Simulation summary

When Pb3 Se2 Te3 Zn2 in R3m, #160 (in the unit cell of Hg3Zn2Se2Te3) is calculated with PET-OMat-S (machine-learned potential), the softest optical mode frequency at q = 0 (negative if unstable) is -38.90 1/cm.